- Ir2TiAl (I4/mmm): r²SCAN (remark: the magnetic order is undecided) maximum on-site magnetic moment 0.31 Bohr magnetons, μ0M 0.16 T, unsigned degree of spin polarisation at EF 0.00 %, energy of the lowest non-ferromagnetic order relative to the ferromagnetic state 4 meV per magnetic atom
- MgRu2O6 (P42/mnm): r²SCAN maximum on-site magnetic moment 1.26 Bohr magnetons, μ0M 0.00 T, energy of the lowest non-ferromagnetic order relative to the ferromagnetic state -224 meV per magnetic atom
- Mn-Fe-Ni compound Mn₂Fe₃Ni₃ (P4/mmm, No. 123): r²SCAN maximum on-site magnetic moment 3.75 Bohr magnetons, μ0M 2.29 T, unsigned degree of spin polarisation at EF 52 %, energy of the lowest non-ferromagnetic order relative to the ferromagnetic state 38 meV per magnetic atom
- LaGd4Y3O8Te2F4 (P4mm): HSE maximum on-site magnetic moment 6.87 Bohr magnetons, μ0M 0.00 T, energy of the lowest non-ferromagnetic order relative to the ferromagnetic state -2 meV per magnetic atom
- wurtzite manganese mononitride: r²SCAN (remark: the magnetic order is undecided) maximum on-site magnetic moment 3.00 Bohr magnetons, μ0M 0.00 T, unsigned degree of spin polarisation at EF 0.00 %; vs observed: MnN (θ, tetragonally distorted rocksalt, I4/mmm): ordered moment = 3.3 μB (for Mn, 298 K, neutron powder diffraction)
- alpha-vanadyl sulfate (P4/n, No. 85): r²SCAN+U+rVV10 (remark: the magnetic order is undecided) maximum on-site magnetic moment 0.73 Bohr magnetons, μ0M 0.15 T, energy of the lowest non-ferromagnetic order relative to the ferromagnetic state 0.0 meV per magnetic atom
- Ni₂Cr₂Ge₂O₉ (P3̄c1, No. 165): r²SCAN+U (remark: the magnetic order is undecided) maximum on-site magnetic moment 2.42 Bohr magnetons, μ0M 0.16 T, energy of the lowest non-ferromagnetic order relative to the ferromagnetic state -39 meV per magnetic atom
- CsCl-type cobalt aluminide: r²SCAN maximum on-site magnetic moment 0.59 Bohr magnetons, μ0M 0.00 T, unsigned degree of spin polarisation at EF 0.00 %, energy of the lowest non-ferromagnetic order relative to the ferromagnetic state -21 meV per magnetic atom